Relaxed structures from a DFT study of a Si vacancy near the interface of SiO2 on Si0.5Ge0.5(001) strained to Si

They can include metastable forms and reference structures, such as a clean host or a free molecule. Learned potentials proposed many of the starting structures, and made any amorphous part.

A periodic cell (Ge44H6O69Si88, charge -2), relaxed in r2SCAN:
207
Lattice="10.8886 0 0 0 10.8886 0 0.5626 0.159 30.5215" pbc="T T T"
O 2.88 8.165 0.117
O 8.388 2.674 0.25
Si 4.43 4.149 0.648
Si 1.707 7.095 0.593
Si 3.952 9.326 0.618
Si 1.338 1.253 0.706
Si 7.297 1.549 0.78
Si 7.527 7.358 0.761
Si 9.166 9.114 0.751
Si 9.453 3.787 0.853
Si 2.817 5.395 1.862
Ge 5.638 8.233 1.937
Si 8.328 5.503 2.005
Ge 0.163 8.239 1.972
Si 2.827 10.881 1.998
Ge 5.743 2.804 2.069
Si 8.299 10.825 2.122
Ge 0.112 2.627 2.179
Ge 4.224 6.765 3.305
Ge 4.235 1.386 3.363
Si 1.552 4.08 3.39
Ge 9.736 6.794 3.433
Si 1.513 9.559 3.438
Si 7.043 4.166 3.489
Si 6.899 9.554 3.485
Ge 9.636 1.262 3.573
Si 2.896 8.174 4.746
Si 2.907 2.765 4.789
Ge 5.574 5.439 4.842
Si 8.329 8.194 4.796
Si 8.34 2.764 4.868
Ge 0.197 5.394 4.852
Ge 0.166 10.807 4.941
Ge 5.552 10.898 4.874
Ge 1.574 1.384 6.228
Si 4.214 4.079 6.242
Ge 1.593 6.812 6.22
Ge 7 6.831 6.225
Si 4.178 9.506 6.221
Ge 6.981 1.392 6.257
Si 9.689 4.066 6.262
Si 9.636 9.475 6.285
Si 8.329 5.413 7.618
Ge 5.602 8.215 7.638
Si 2.862 10.85 7.629
Si 8.305 10.855 7.649
Ge 0.182 2.738 7.668
Ge 5.604 2.772 7.67
Si 2.895 5.418 7.65
Ge 0.176 8.157 7.66
Ge 4.203 1.344 9.023
Ge 9.657 1.334 9.056
Si 1.565 4.079 9.058
Si 7.014 4.106 9.056
Ge 4.238 6.804 9.062
Ge 9.67 6.757 9.053
Si 1.548 9.521 9.059
Si 6.966 9.544 9.073
Si 2.902 2.732 10.444
Si 8.339 2.757 10.449
Si 8.314 8.16 10.416
Ge 5.649 5.436 10.483
Ge 11.062 5.371 10.475
Si 2.912 8.209 10.464
Ge 11.023 10.81 10.472
Ge 5.565 10.886 10.475
Ge 1.571 1.319 11.827
Si 4.253 4.069 11.839
Ge 1.568 6.805 11.836
Si 9.616 9.456 11.846
Ge 6.966 1.407 11.855
Si 9.67 4.049 11.892
Ge 7.05 6.806 11.922
Si 4.234 9.533 11.918
Ge 11.08 2.681 13.241
Si 2.961 5.435 13.213
Ge 10.925 8.026 13.241
Si 8.211 10.787 13.181
Ge 5.61 2.808 13.334
Si 8.44 5.442 13.332
Ge 5.739 8.306 13.321
Si 2.827 10.83 13.311
Ge 9.617 1.21 14.51
Si 1.601 4.089 14.552
Ge 4.314 6.867 14.613
Si 1.383 9.424 14.587
Ge 4.185 1.37 14.692
Si 7.045 4.17 14.735
Ge 9.473 6.94 14.918
Si 7.152 9.514 14.871
Si 8.316 2.587 15.944
Si 2.77 8.116 15.943
Si 10.575 10.394 15.896
Si 3.008 2.936 16.036
Ge 11.068 5.339 15.958
Ge 5.542 10.853 16.094
Ge 5.898 5.796 16.152
O 0.426 0.306 17.134
Si 10.068 3.527 17.135
Si 8.766 9.246 17.086
O 2.192 2.228 17.298
Si 4.232 4.553 17.271
Si 1.78 6.467 17.298
Si 3.945 9.559 17.331
Si 7.216 1.063 17.385
Si 0.663 1.81 17.672
O 3.022 5.523 17.847
Ge 7.11 7.399 17.76
O 8.177 10.679 17.8
H 3.015 10.496 18.022
O 9.781 8.699 18.357
O 4.949 3.815 18.543
H 9.661 3.945 18.493
O 1.054 7.107 18.615
O 6.828 1.934 18.735
Si 5.34 8.546 18.88
Si 10.526 7.571 19.235
O 0.505 1.669 19.276
Si 6.277 3.337 19.325
O 7.441 4.471 19.361
O 9.579 6.255 19.44
Si 7.963 6.014 19.596
O 5.868 9.862 19.76
O 4.725 7.528 20.046
Si 10.893 1.315 20.735
O 10.927 8.167 20.702
O 5.774 3.086 20.84
O 9.273 1.183 20.965
O 7.758 6.29 21.222
Si 5.582 10.404 21.25
O 0.624 10.762 21.172
O 4.577 0.774 21.344
O 3.181 2.944 21.546
O 0.521 2.53 21.648
Si 4.557 7.654 21.645
Si 4.662 2.342 21.731
Si 10.845 9.395 21.724
O 6.974 10.921 21.885
O 3.04 7.219 22.023
O 9.274 9.677 22.049
Si 8.55 0.235 22.071
O 1.548 4.918 22.082
O 4.9 9.183 22.09
Si 1.773 3.303 22.273
O 5.539 6.678 22.483
Si 7.04 6.107 22.648
Si 2.349 6.054 22.898
O 7.009 4.549 23.125
O 0.716 9.054 23.109
O 5.187 2.561 23.26
O 8.778 0.9 23.53
O 3.524 5.239 23.664
O 1.745 2.807 23.809
O 7.752 6.954 23.85
O 1.407 6.71 24.036
Si 6.227 3.495 24.075
Si 0.675 8.102 24.398
H 2.253 3.275 24.476
O 10.052 7.773 24.806
O 7.237 2.538 24.896
Si 8.141 1.2 24.968
O 5.41 4.353 25.188
Si 4.003 5.13 25.187
Si 8.606 7.218 25.192
O 7.242 10.807 25.442
O 1.4 8.815 25.644
O 4.14 6.598 25.825
O 2.839 4.246 25.9
O 9.376 1.475 25.982
O 8.757 5.814 26.007
O 7.948 8.344 26.172
O 5.446 8.888 26.259
Si 6.917 9.567 26.437
H 2.901 10.679 26.437
O 0.802 2.721 26.704
Si 4.561 7.697 26.931
Si 2.16 9.499 26.892
Si 10.186 2.256 27.135
Si 2.087 3.583 27.166
O 9.373 3.622 27.488
Si 8.997 5.205 27.486
O 3.215 8.399 27.502
O 3.164 2.619 27.885
O 5.311 4.193 27.931
O 6.978 10.187 27.941
O 1.074 9.962 28.005
O 1.677 4.795 28.139
O 5.41 6.881 28.059
O 5.448 1.477 28.238
O 10.221 6.04 28.18
O 7.624 5.396 28.316
O 10.35 1.195 28.356
Si 4.628 2.84 28.535
Si 6.043 5.488 28.61
Si 6.2 0.247 29
Si 0.604 5.554 29.074
Si 11.041 10.782 29.053
O 9.944 9.769 29.692
O 1.406 6.759 29.791
H 7.799 7.288 29.848
O 5.116 10.229 29.797
O 7.27 0.926 29.99
O 4.506 3.126 30.122
O 10.916 4.488 30.127
O 5.793 5.401 30.213
O 1.02 0.362 30.325
H 2.487 2.346 30.269

A periodic cell (Ge44H6O69Si88, charge -2), relaxed in r2SCAN:
207
Lattice="10.8886 0 0 0 10.8886 0 0.5626 0.159 30.5215" pbc="T T T"
O 2.865 8.141 0.121
O 8.381 2.642 0.258
Si 1.694 7.07 0.597
Si 3.935 9.304 0.621
Si 1.322 1.236 0.719
Si 4.41 4.13 0.651
Si 9.145 9.089 0.742
Si 7.283 1.525 0.788
Si 9.443 3.767 0.845
Si 7.508 7.334 0.756
Si 2.804 5.375 1.873
Ge 5.623 8.213 1.934
Si 8.312 5.478 1.997
Ge 0.141 8.211 1.967
Si 2.81 10.856 2.002
Ge 5.723 2.781 2.07
Si 8.285 10.794 2.124
Ge 0.108 2.626 2.181
Ge 4.215 6.746 3.307
Ge 4.217 1.36 3.366
Si 1.541 4.063 3.406
Ge 9.719 6.764 3.431
Si 1.492 9.53 3.433
Si 7.028 4.143 3.486
Si 6.885 9.518 3.489
Ge 9.626 1.245 3.558
Si 2.882 8.152 4.741
Si 2.887 2.733 4.8
Ge 5.563 5.417 4.844
Si 8.304 8.145 4.803
Si 8.326 2.739 4.861
Ge 0.174 5.368 4.862
Ge 0.142 10.78 4.931
Ge 5.543 10.874 4.869
Ge 1.545 1.345 6.233
Si 4.202 4.055 6.238
Ge 1.574 6.794 6.213
Si 4.175 9.479 6.211
Ge 6.968 1.371 6.257
Si 9.672 4.026 6.269
Ge 6.999 6.768 6.26
Si 9.596 9.457 6.269
Si 2.873 5.389 7.635
Ge 11.021 8.14 7.623
Ge 5.605 8.195 7.631
Si 2.856 10.819 7.616
Ge 0.147 2.691 7.683
Ge 5.595 2.756 7.67
Si 8.313 5.322 7.674
Si 8.284 10.835 7.655
Ge 4.181 1.34 9.006
Si 1.539 4.047 9.04
Ge 9.652 6.738 9.034
Ge 4.239 6.771 9.021
Si 1.508 9.497 9.004
Ge 9.614 1.301 9.101
Si 6.938 9.543 9.084
Si 7.012 3.98 9.151
Si 2.891 2.733 10.437
Ge 11.022 5.322 10.447
Si 2.838 8.146 10.366
Si 8.32 8.163 10.396
Ge 5.65 5.419 10.459
Ge 11.054 10.809 10.457
Ge 5.517 10.887 10.476
Si 8.268 2.568 10.638
Ge 1.554 1.353 11.84
Si 4.256 4.075 11.818
Ge 1.635 6.678 11.78
Si 9.739 9.361 11.787
Si 4.072 9.525 11.782
Si 9.627 4.033 11.888
Ge 7.043 6.812 11.876
Ge 6.82 1.186 12.174
Ge 5.617 8.341 13.108
Ge 11.103 2.772 13.245
Si 3.035 5.437 13.225
Ge 11.049 7.923 13.155
Si 8.425 5.469 13.314
Si 2.796 10.843 13.308
Ge 5.547 2.871 13.376
Si 9.019 10.014 13.887
Si 6.774 10.243 13.951
Ge 9.594 1.348 14.462
Si 1.341 9.424 14.545
Si 1.609 4.178 14.585
Ge 4.346 6.958 14.605
Ge 4.105 1.452 14.723
Si 7.017 4.242 14.742
Ge 9.456 7.04 14.833
Si 10.521 10.428 15.811
Si 8.329 2.689 15.919
Si 2.771 8.19 15.903
Ge 11.047 5.445 15.972
Ge 5.646 10.938 15.983
Si 2.977 3.018 16.098
Ge 5.929 5.901 16.154
O 0.502 0.308 17.032
Si 10.095 3.573 17.124
Si 4.047 9.606 17.214
Si 4.237 4.667 17.288
Si 1.781 6.576 17.306
Si 7.275 1.161 17.354
O 2.185 2.314 17.376
Si 8.974 9.395 17.445
Si 0.656 1.799 17.636
Ge 7.206 7.511 17.768
O 3.02 5.629 17.855
H 3.201 10.636 17.883
O 8.211 10.807 17.917
H 9.69 3.961 18.495
O 4.954 3.971 18.584
O 1.096 7.245 18.64
O 6.783 2.041 18.661
Si 5.387 8.618 18.838
O 9.858 8.893 18.761
O 0.428 1.577 19.224
Si 6.29 3.44 19.31
O 7.471 4.563 19.347
Si 10.632 7.625 19.421
O 9.659 6.319 19.494
Si 8.034 6.088 19.606
O 5.87 9.94 19.726
O 4.748 7.588 19.982
Si 10.906 1.3 20.722
O 5.823 3.138 20.828
O 11.08 8.104 20.915
O 9.295 1.174 20.998
O 7.801 6.347 21.228
Si 5.599 10.439 21.233
O 0.663 10.769 21.208
O 4.621 0.826 21.338
O 3.223 2.996 21.51
O 0.57 2.555 21.557
Si 4.569 7.684 21.586
Si 4.702 2.396 21.712
Si 10.915 9.419 21.832
O 7.005 10.888 21.883
O 1.566 4.945 22.049
O 3.058 7.234 21.965
O 4.895 9.213 22.044
Si 8.575 0.218 22.094
O 9.325 9.67 22.082
Si 1.8 3.33 22.221
O 5.551 6.705 22.418
Si 7.049 6.148 22.638
Si 2.367 6.085 22.862
O 7.024 4.592 23.121
O 5.211 2.606 23.245
O 0.753 9.176 23.256
O 8.774 0.891 23.552
O 3.536 5.279 23.649
O 1.754 2.815 23.75
O 7.721 6.994 23.861
O 1.426 6.75 23.991
Si 6.243 3.536 24.072
H 2.244 3.278 24.435
Si 0.685 8.105 24.451
O 10.053 7.733 24.781
O 7.249 2.568 24.889
Si 8.124 1.21 24.98
O 5.412 4.387 25.18
Si 3.992 5.143 25.178
Si 8.598 7.23 25.196
O 7.203 10.832 25.451
O 1.369 8.713 25.769
O 2.829 4.235 25.867
O 4.103 6.599 25.85
O 9.357 1.462 26
O 8.722 5.825 26.016
O 7.977 8.383 26.167
O 5.458 8.862 26.248
Si 6.911 9.575 26.437
H 2.874 10.641 26.411
O 0.798 2.703 26.679
Si 4.571 7.689 26.948
Si 2.166 9.475 26.947
Si 10.186 2.247 27.136
Si 2.079 3.574 27.139
O 9.381 3.621 27.474
Si 8.99 5.2 27.487
O 3.255 8.412 27.557
O 3.158 2.614 27.86
O 5.31 4.175 27.93
O 6.961 10.179 27.945
O 1.661 4.782 28.112
O 5.431 6.862 28.057
O 1.112 9.975 28.07
O 5.427 1.462 28.246
O 10.216 6.038 28.172
O 7.626 5.365 28.334
O 10.36 1.192 28.361
Si 4.612 2.829 28.532
Si 6.044 5.464 28.617
Si 6.182 0.233 29.009
Si 0.595 5.534 29.064
Si 11.024 10.777 29.082
O 9.918 9.749 29.681
O 1.405 6.727 29.788
H 7.775 7.267 29.845
O 5.099 10.21 29.801
O 7.254 0.911 29.994
O 4.471 3.119 30.116
O 10.898 4.461 30.105
H 2.467 2.285 30.237
O 5.779 5.379 30.218
O 0.946 0.351 30.391

A periodic cell (Ge44H6O69Si88, charge -1, net moment 1 μB), relaxed in r2SCAN:
207
Lattice="10.8886 0 0 0 10.8886 0 0.5626 0.159 30.5215" pbc="T T T"
O 2.87 8.17 0.118
O 8.383 2.678 0.246
Si 4.415 4.148 0.641
Si 1.698 7.099 0.583
Si 3.942 9.332 0.612
Si 1.323 1.259 0.707
Si 7.51 7.359 0.748
Si 9.149 9.112 0.736
Si 7.292 1.554 0.77
Si 9.447 3.794 0.841
Si 2.806 5.4 1.854
Ge 5.626 8.237 1.926
Si 8.313 5.505 1.991
Ge 0.147 8.241 1.958
Si 2.816 10.885 1.992
Ge 5.732 2.804 2.058
Si 8.291 10.827 2.109
Ge 0.107 2.643 2.174
Ge 4.212 6.769 3.293
Ge 4.223 1.389 3.351
Si 1.541 4.092 3.384
Ge 9.72 6.798 3.417
Si 1.496 9.56 3.423
Si 7.029 4.169 3.475
Si 6.886 9.558 3.469
Ge 9.627 1.267 3.555
Si 2.88 8.177 4.73
Si 2.894 2.769 4.774
Ge 0.178 5.401 4.838
Ge 5.56 5.442 4.827
Si 8.312 8.197 4.777
Si 8.326 2.766 4.85
Ge 0.15 10.809 4.926
Ge 5.538 10.899 4.857
Ge 1.558 1.387 6.208
Ge 6.965 1.393 6.237
Si 4.198 4.084 6.225
Si 9.674 4.069 6.242
Ge 1.573 6.817 6.202
Ge 6.985 6.834 6.208
Si 4.163 9.51 6.202
Si 9.613 9.48 6.265
Ge 0.167 2.742 7.646
Ge 5.585 2.77 7.646
Si 2.871 5.419 7.629
Si 8.311 5.413 7.598
Ge 0.15 8.16 7.634
Ge 5.583 8.217 7.617
Si 2.846 10.854 7.605
Si 8.284 10.858 7.634
Ge 9.642 1.343 9.033
Ge 4.181 1.351 9.003
Si 1.549 4.076 9.043
Si 6.992 4.102 9.028
Ge 4.213 6.806 9.033
Ge 9.655 6.753 9.031
Si 1.52 9.527 9.021
Si 6.943 9.546 9.054
Si 2.883 2.733 10.436
Si 8.318 2.76 10.425
Ge 5.613 5.421 10.443
Si 2.867 8.206 10.42
Si 8.297 8.157 10.387
Ge 11.021 10.83 10.442
Ge 11.042 5.364 10.459
Ge 5.537 10.89 10.454
Ge 1.55 1.333 11.832
Ge 6.936 1.419 11.827
Si 4.233 4.069 11.831
Ge 1.556 6.791 11.816
Si 9.615 9.466 11.79
Si 9.654 4.042 11.877
Ge 7.009 6.792 11.862
Si 4.159 9.549 11.864
Si 8.207 10.788 13.116
Si 2.939 5.429 13.215
Ge 10.926 8.053 13.192
Ge 5.639 8.271 13.209
Ge 11.049 2.677 13.26
Ge 5.595 2.811 13.331
Si 8.384 5.429 13.287
Si 2.801 10.839 13.321
Ge 9.573 1.182 14.509
Si 1.571 4.101 14.568
Ge 4.3 6.862 14.61
Si 1.362 9.411 14.589
Ge 4.202 1.355 14.701
Si 7.03 4.17 14.739
Si 7.09 9.445 14.668
Ge 9.45 6.95 14.804
Si 8.325 2.598 15.948
Si 2.773 8.13 15.943
Si 10.567 10.396 15.909
Ge 11.046 5.393 16.003
Si 3.027 2.96 16.064
Ge 5.626 10.81 16.084
Ge 5.929 5.84 16.156
O 0.489 0.357 17.061
Si 10.07 3.545 17.153
O 2.22 2.284 17.347
Si 4.253 4.603 17.288
Si 1.788 6.516 17.335
Si 3.986 9.557 17.311
Si 7.253 1.09 17.41
Si 8.917 9.307 17.398
Si 0.689 1.836 17.681
Ge 7.183 7.452 17.787
O 3.023 5.55 17.851
O 8.237 10.746 17.911
H 3.095 10.542 17.987
H 9.642 3.933 18.513
O 4.963 3.878 18.565
O 6.815 1.982 18.721
O 1.104 7.156 18.674
O 9.883 8.811 18.66
Si 5.375 8.574 18.884
O 0.491 1.609 19.261
Si 6.292 3.387 19.339
O 7.461 4.521 19.354
Si 10.623 7.575 19.412
O 9.643 6.276 19.496
Si 8.02 6.042 19.63
O 5.876 9.902 19.745
O 4.781 7.531 20.028
Si 10.922 1.292 20.747
O 5.808 3.123 20.851
O 11.048 8.097 20.89
O 9.307 1.161 20.982
O 7.783 6.318 21.238
O 0.668 10.747 21.193
O 4.622 0.805 21.344
Si 5.604 10.421 21.251
O 3.216 2.969 21.537
O 0.565 2.533 21.61
Si 4.577 7.66 21.631
Si 4.694 2.371 21.741
Si 10.91 9.403 21.825
O 7.012 10.887 21.88
O 3.06 7.217 21.985
Si 8.581 0.219 22.094
O 1.565 4.928 22.073
O 4.902 9.196 22.062
O 9.325 9.668 22.082
Si 1.801 3.315 22.262
O 5.558 6.693 22.474
Si 7.056 6.128 22.667
Si 2.368 6.069 22.885
O 7.03 4.569 23.134
O 0.76 9.146 23.235
O 5.215 2.581 23.267
O 8.785 0.905 23.541
O 3.543 5.261 23.659
O 1.766 2.805 23.79
O 7.755 6.982 23.862
O 1.433 6.738 24.015
Si 6.248 3.517 24.091
H 2.251 3.277 24.473
Si 0.698 8.103 24.457
O 10.069 7.744 24.806
O 7.258 2.557 24.907
Si 8.145 1.207 24.981
O 5.42 4.377 25.193
Si 4.005 5.143 25.189
Si 8.615 7.225 25.208
O 7.236 10.819 25.442
O 4.124 6.605 25.843
O 1.396 8.743 25.751
O 2.838 4.246 25.883
O 9.381 1.464 25.994
O 8.735 5.816 26.017
O 7.979 8.368 26.178
O 5.466 8.874 26.243
Si 6.925 9.573 26.436
H 2.897 10.661 26.427
O 0.806 2.72 26.688
Si 4.582 7.699 26.941
Si 2.183 9.49 26.944
Si 10.196 2.254 27.136
Si 2.087 3.585 27.152
O 9.383 3.62 27.485
Si 8.998 5.2 27.49
O 3.264 8.417 27.552
O 3.165 2.621 27.87
O 5.313 4.192 27.932
O 6.973 10.189 27.941
O 1.677 4.794 28.128
O 5.444 6.878 28.055
O 1.121 9.978 28.065
O 5.443 1.48 28.237
O 10.223 6.043 28.17
O 7.636 5.375 28.34
O 10.369 1.2 28.363
Si 4.622 2.842 28.529
Si 6.053 5.48 28.614
Si 6.195 0.251 28.996
Si 0.605 5.556 29.062
Si 11.037 10.785 29.074
O 9.927 9.762 29.678
O 1.408 6.761 29.779
H 7.778 7.291 29.837
O 5.111 10.236 29.798
O 7.267 0.93 29.985
O 4.484 3.128 30.117
O 10.917 4.495 30.122
H 2.462 2.319 30.232
O 5.786 5.399 30.216
O 0.96 0.359 30.386

A periodic cell (Ge44H6O69Si88), relaxed in r2SCAN:
207
Lattice="10.8886 0 0 0 10.8886 0 0.5626 0.159 30.5215" pbc="T T T"
O 2.864 8.137 0.143
O 8.374 2.651 0.258
Si 4.404 4.133 0.647
Si 1.691 7.064 0.597
Si 3.933 9.301 0.633
Si 1.321 1.216 0.719
Si 7.28 1.528 0.776
Si 9.45 3.762 0.839
Si 7.503 7.334 0.765
Si 9.139 9.095 0.751
Si 2.799 5.375 1.881
Si 8.314 5.476 1.999
Ge 0.137 8.214 1.969
Ge 5.62 8.208 1.95
Si 2.805 10.85 2.02
Ge 5.72 2.781 2.065
Si 8.276 10.805 2.131
Ge 0.098 2.606 2.183
Ge 4.204 6.743 3.321
Ge 4.214 1.365 3.368
Si 1.529 4.057 3.402
Ge 9.712 6.772 3.434
Si 1.483 9.526 3.45
Si 7.022 4.142 3.485
Si 6.875 9.533 3.495
Ge 9.617 1.244 3.578
Si 2.883 2.74 4.797
Ge 5.554 5.41 4.849
Si 2.871 8.147 4.761
Si 8.304 8.17 4.803
Si 8.314 2.742 4.872
Ge 0.167 5.371 4.858
Ge 5.521 10.874 4.881
Ge 0.138 10.783 4.953
Ge 1.554 1.356 6.24
Ge 1.563 6.783 6.232
Ge 6.972 6.808 6.235
Si 4.149 9.485 6.234
Ge 6.95 1.369 6.261
Si 9.66 4.045 6.269
Si 4.187 4.054 6.251
Si 9.598 9.456 6.297
Si 8.301 5.393 7.631
Ge 5.569 8.19 7.65
Ge 0.153 2.713 7.67
Ge 5.574 2.744 7.679
Si 2.862 5.385 7.663
Ge 0.147 8.14 7.661
Si 2.839 10.825 7.652
Si 8.255 10.829 7.665
Ge 4.19 1.318 9.055
Ge 9.62 1.312 9.052
Si 1.536 4.037 9.073
Si 6.971 4.089 9.062
Ge 9.641 6.744 9.059
Ge 4.196 6.785 9.067
Si 1.504 9.502 9.07
Si 6.919 9.517 9.103
Si 8.31 2.738 10.444
Si 8.284 8.141 10.433
Si 2.867 2.686 10.469
Ge 5.6 5.415 10.488
Ge 11.047 5.363 10.472
Si 2.856 8.181 10.469
Ge 5.515 10.836 10.543
Ge 10.971 10.794 10.48
Si 4.206 4.047 11.84
Ge 1.53 1.258 11.856
Ge 6.946 1.414 11.879
Si 9.62 4.059 11.869
Ge 1.529 6.785 11.866
Ge 7.011 6.784 11.918
Si 9.61 9.412 11.87
Si 4.111 9.505 11.967
Ge 11.12 2.747 13.221
Si 2.923 5.408 13.231
Si 8.227 10.76 13.215
Ge 5.55 2.781 13.333
Si 8.385 5.412 13.332
Ge 10.876 7.971 13.293
Ge 5.623 8.228 13.297
Si 2.666 10.737 13.422
Ge 9.441 1.498 14.36
Ge 4.051 1.37 14.617
Si 1.547 4.144 14.629
Ge 4.278 6.793 14.649
Si 6.981 4.154 14.71
Si 1.25 9.257 14.807
Si 6.85 9.66 14.768
Ge 9.395 6.896 14.934
Si 8.255 2.648 16.018
Si 2.888 2.829 16.031
Si 2.778 7.99 16.045
Ge 5.347 0.083 16.135
Ge 11.027 5.384 16.064
Ge 5.84 5.713 16.173
Si 8.213 9.178 16.614
Si 10.531 9.615 16.636
O 10.736 0.364 16.756
O 1.99 1.94 17.112
Si 10.032 3.56 17.214
Si 4.247 4.352 17.282
Si 7.129 1.076 17.38
Si 1.86 6.32 17.447
Si 3.852 9.558 17.371
Si 0.443 1.665 17.552
O 7.945 10.561 17.62
Ge 6.989 7.376 17.772
O 3.057 5.299 17.894
H 2.833 10.428 18.027
O 10.795 8.826 18.078
O 5.071 3.68 18.513
H 9.675 3.929 18.6
O 7.002 1.946 18.773
O 1.282 6.801 18.892
Si 5.291 8.613 18.914
O 0.358 1.224 19.097
Si 10.851 7.662 19.232
Si 6.428 3.365 19.336
O 7.53 4.574 19.289
O 9.592 6.615 19.303
Si 8.04 6.128 19.575
O 5.876 9.931 19.727
O 4.729 7.594 20.08
Si 10.965 1.338 20.668
O 11.082 8.349 20.669
O 5.95 3.158 20.855
O 9.371 1.296 21.035
O 0.726 2.719 21.158
O 7.847 6.322 21.197
Si 5.647 10.493 21.231
O 4.657 0.877 21.293
O 0.737 10.902 21.342
O 3.337 3.108 21.442
Si 4.774 2.44 21.704
Si 4.621 7.743 21.693
Si 10.942 9.5 21.786
O 7.06 10.997 21.807
O 1.646 5.054 21.947
Si 1.863 3.434 22.044
O 9.352 9.749 22.01
Si 8.621 0.305 22.09
O 3.112 7.345 22.111
O 4.987 9.278 22.09
O 5.635 6.754 22.465
Si 7.124 6.155 22.646
Si 2.402 6.124 22.893
O 7.062 4.606 23.138
O 5.246 2.623 23.244
O 0.743 9.074 23.168
O 1.652 2.842 23.531
O 8.788 0.905 23.574
O 3.552 5.267 23.645
O 7.864 7 23.82
O 1.413 6.711 24.023
Si 6.271 3.551 24.09
H 2.112 3.229 24.283
Si 0.718 8.106 24.451
O 7.264 2.575 24.907
O 10.108 7.789 24.902
Si 8.117 1.203 25.003
O 5.425 4.394 25.188
Si 3.985 5.115 25.185
Si 8.642 7.243 25.22
O 7.182 10.825 25.439
O 1.488 8.81 25.668
O 2.821 4.174 25.825
O 4.066 6.565 25.873
O 9.337 1.433 26.04
O 8.739 5.83 26.026
O 7.947 8.375 26.158
O 5.431 8.844 26.233
Si 6.881 9.566 26.426
H 2.925 10.696 26.523
O 0.787 2.679 26.654
Si 4.549 7.674 26.948
Si 2.19 9.501 26.947
Si 10.182 2.238 27.148
Si 2.064 3.557 27.115
O 9.388 3.62 27.486
Si 8.986 5.197 27.498
O 3.24 8.404 27.566
O 3.132 2.616 27.878
O 5.286 4.175 27.937
O 6.928 10.173 27.936
O 1.065 9.938 28.032
O 1.635 4.783 28.066
O 5.422 6.862 28.06
O 10.195 6.038 28.211
O 5.408 1.463 28.262
O 7.613 5.354 28.333
O 10.374 1.201 28.388
Si 4.59 2.829 28.539
Si 6.032 5.462 28.614
Si 6.169 0.232 29.007
Si 0.597 5.523 29.057
Si 11.029 10.763 29.072
O 9.913 9.758 29.699
O 1.419 6.706 29.792
O 5.098 10.214 29.826
H 7.762 7.265 29.856
O 7.254 0.903 29.992
O 4.455 3.122 30.128
O 10.93 4.446 30.118
O 5.773 5.381 30.221
H 2.469 2.292 30.267
O 0.992 0.31 30.372
